DFT results

[r2SCAN] AgZn2AlTe4 in I-42m: largest principal value of the r2SCAN BTE lattice thermal conductivity tensor at 300 K = 4.68 W/m·K
[r2SCAN] Ba4Zr3O10 in I4/mmm: largest principal value of the r2SCAN BTE lattice thermal conductivity tensor at 300 K = 3.58 W/m·K
[r²SCAN+rVV10] spinel CuInSnS4 in Imma: largest principal value of the r2SCAN BTE lattice thermal conductivity tensor at 300 K = 5.47 W/m·K
[r2SCAN] Cu2HfSe3 in C2/m: largest principal value of the r2SCAN BTE lattice thermal conductivity tensor at 300 K = 1.73 W/m·K
[r2SCAN] In2Ti2O7 in C2/m: largest principal value of the r2SCAN BTE lattice thermal conductivity tensor at 300 K = 6.52 W/m·K
[r²SCAN+rVV10] chalcopyrite CdSnP2 in I-42d: largest principal value of the r2SCAN BTE lattice thermal conductivity tensor at 300 K = 16.97 W/m·K
[r2SCAN] Sr(N3)2 in Fddd: largest principal value of the r2SCAN BTE lattice thermal conductivity tensor at 300 K = 1.83 W/m·K, ratio of polycrystalline to single-crystal lattice thermal conductivity for 50 nm grains at 300 K in r2SCAN = 79.1 %
[r²SCAN+rVV10] RbKTe in P4/nmm: largest principal value of the r2SCAN BTE lattice thermal conductivity tensor at 300 K = 0.92 W/m·K
[r2SCAN] BaNb2O6 in Pbam: largest principal value of the r2SCAN BTE lattice thermal conductivity tensor at 300 K = 6.88 W/m·K
[r2SCAN] CaAs2O6 in P-31m: largest principal value of the r2SCAN BTE lattice thermal conductivity tensor at 300 K = 21.76 W/m·K, r2SCAN gain in phonon thermal conductivity at 300 K with all elements monoisotopic = 0.9 %
[r2SCAN] BeGeSbP in Cc, temperature: 300, grain: 2: largest principal value of the r2SCAN BTE lattice thermal conductivity tensor at 300 K = 33.82 W/m·K, directionally averaged lattice thermal conductivity κ_l at 300 K for a monoisotopic composition (Peierls–Boltzmann equation, r2SCAN) = 34.11 W/m·K, proportion of heat-carrying phonon scattering due to four-phonon interactions in an r2SCAN BTE calculation at 300 K = 5.8 %, phonon mean free path at 50% cumulative lattice thermal conductivity at 300 K (BTE, r2SCAN) = 407.5 nm, r2SCAN-BTE κ_l ∥ a at 300 K = 32.19 W/m·K, κ_lat,b (300 K, BTE, r2SCAN) = 30.89 W/m·K
[r2SCAN] ZnAl2O4 spinel: largest principal value of the r2SCAN BTE lattice thermal conductivity tensor at 300 K = 29.19 W/m·K
[r2SCAN] ordered MgSe0.8S0.2 in Immm: largest principal value of the r2SCAN BTE lattice thermal conductivity tensor at 300 K = 6.34 W/m·K
[r2SCAN] AgZnInTe3 in Cm: largest principal value of the r2SCAN BTE lattice thermal conductivity tensor at 300 K = 2.86 W/m·K
[r²SCAN+rVV10] ordered MgTe0.75Se0.25 in P-43m, temperature: 300: largest principal value of the r2SCAN BTE lattice thermal conductivity tensor at 300 K = 11.03 W/m·K, directionally averaged lattice thermal conductivity κ_l at 300 K for a monoisotopic composition (Peierls–Boltzmann equation, r2SCAN) = 11.54 W/m·K, proportion of heat-carrying phonon scattering due to four-phonon interactions in an r2SCAN BTE calculation at 300 K = 16.8 %, phonon mean free path at 50% cumulative lattice thermal conductivity at 300 K (BTE, r2SCAN) = 125.4 nm, r2SCAN-BTE κ_l ∥ a at 300 K = 11.03 W/m·K, κ_lat,b (300 K, BTE, r2SCAN) = 11.03 W/m·K
[r²SCAN+rVV10] SrPdTeO6 in P312: largest principal value of the r2SCAN BTE lattice thermal conductivity tensor at 300 K = 12.34 W/m·K
[r²SCAN+rVV10] CaGd2Te4 in C2/m, temperature: 300 (remark: without scattering by spins): largest principal value of the r2SCAN BTE lattice thermal conductivity tensor at 300 K = 4.11 W/m·K, directionally averaged lattice thermal conductivity κ_l at 300 K for a monoisotopic composition (Peierls–Boltzmann equation, r2SCAN) = 2.96 W/m·K, r2SCAN-BTE κ_l ∥ a at 300 K = 2.55 W/m·K, κ_lat,b (300 K, BTE, r2SCAN) = 4.11 W/m·K, c-axis lattice thermal conductivity at 300 K from the Boltzmann transport equation with r2SCAN = 2.30 W/m·K
[r²SCAN+rVV10] InSiS3 in P-31m: largest principal value of the r2SCAN BTE lattice thermal conductivity tensor at 300 K = 6.84 W/m·K
[r2SCAN] Ca2OSe in Pmmn: largest principal value of the r2SCAN BTE lattice thermal conductivity tensor at 300 K = 8.25 W/m·K
[r²SCAN+rVV10] GaGe2As in I-42d: largest principal value of the r2SCAN BTE lattice thermal conductivity tensor at 300 K = 28.05 W/m·K, relative increase in κ_ph at T = 300 K with all elements monoisotopic (r²SCAN including dispersion forces) = 4.88 %
[r2SCAN] ordered Mg0.5Cd0.5Se in I-42d, temperature: 300: largest principal value of the r2SCAN BTE lattice thermal conductivity tensor at 300 K = 5.91 W/m·K, directionally averaged lattice thermal conductivity κ_l at 300 K for a monoisotopic composition (Peierls–Boltzmann equation, r2SCAN) = 6.02 W/m·K, proportion of heat-carrying phonon scattering due to four-phonon interactions in an r2SCAN BTE calculation at 300 K = 17.5 %, phonon mean free path at 50% cumulative lattice thermal conductivity at 300 K (BTE, r2SCAN) = 139.5 nm, r2SCAN-BTE κ_l ∥ a at 300 K = 5.91 W/m·K, κ_lat,b (300 K, BTE, r2SCAN) = 5.91 W/m·K
[r2SCAN] Ba6ZrO8 in Fm-3m: largest principal value of the r2SCAN BTE lattice thermal conductivity tensor at 300 K = 1.81 W/m·K
[r2SCAN] zinc-blende ZnSe in F-43m: largest principal value of the r2SCAN BTE lattice thermal conductivity tensor at 300 K = 19.70 W/m·K
[r²SCAN+rVV10] AgCdInS3 in Cm: largest principal value of the r2SCAN BTE lattice thermal conductivity tensor at 300 K = 1.50 W/m·K
[r2SCAN] ZrGe2O6 in P-31m: largest principal value of the r2SCAN BTE lattice thermal conductivity tensor at 300 K = 17.74 W/m·K
[r2SCAN] Mg2ZnTe3 in Cc: largest principal value of the r2SCAN BTE lattice thermal conductivity tensor at 300 K = 11.39 W/m·K, directionally averaged lattice thermal conductivity κ_l at 300 K for a monoisotopic composition (Peierls–Boltzmann equation, r2SCAN) = 11.01 W/m·K, proportion of heat-carrying phonon scattering due to four-phonon interactions in an r2SCAN BTE calculation at 300 K = 16.8 %, phonon mean free path at 50% cumulative lattice thermal conductivity at 300 K (BTE, r2SCAN) = 261.1 nm, r2SCAN-BTE κ_l ∥ a at 300 K = 11.09 W/m·K, κ_lat,b (300 K, BTE, r2SCAN) = 10.15 W/m·K
[r2SCAN] beta-Ga2Se3 in Cc: largest principal value of the r2SCAN BTE lattice thermal conductivity tensor at 300 K = 6.43 W/m·K
[r²SCAN+rVV10] ordered Hg0.5Zn0.5S in P-4m2: largest principal value of the r2SCAN BTE lattice thermal conductivity tensor at 300 K = 2.76 W/m·K
[r²SCAN+rVV10] Hg2CdZnS4 in I-42m: largest principal value of the r2SCAN BTE lattice thermal conductivity tensor at 300 K = 1.23 W/m·K
[r2SCAN] ZnTe in F-43m: largest principal value of the r2SCAN BTE lattice thermal conductivity tensor at 300 K = 19.07 W/m·K
[r2SCAN] Sr3GaN3 in P63/m, temperature: 300: largest principal value of the r2SCAN BTE lattice thermal conductivity tensor at 300 K = 6.81 W/m·K, directionally averaged lattice thermal conductivity κ_l at 300 K for a monoisotopic composition (Peierls–Boltzmann equation, r2SCAN) = 5.25 W/m·K, proportion of heat-carrying phonon scattering due to four-phonon interactions in an r2SCAN BTE calculation at 300 K = 4.9 %, phonon mean free path at 50% cumulative lattice thermal conductivity at 300 K (BTE, r2SCAN) = 48.2 nm, r2SCAN-BTE κ_l ∥ a at 300 K = 4.44 W/m·K, κ_lat,b (300 K, BTE, r2SCAN) = 4.44 W/m·K
[r2SCAN] ZnGeAsP in Cc, temperature: 300: largest principal value of the r2SCAN BTE lattice thermal conductivity tensor at 300 K = 23.47 W/m·K, directionally averaged lattice thermal conductivity κ_l at 300 K for a monoisotopic composition (Peierls–Boltzmann equation, r2SCAN) = 22.99 W/m·K, proportion of heat-carrying phonon scattering due to four-phonon interactions in an r2SCAN BTE calculation at 300 K = 7.1 %, phonon mean free path at 50% cumulative lattice thermal conductivity at 300 K (BTE, r2SCAN) = 240.6 nm, r2SCAN-BTE κ_l ∥ a at 300 K = 22.14 W/m·K, κ_lat,b (300 K, BTE, r2SCAN) = 20.77 W/m·K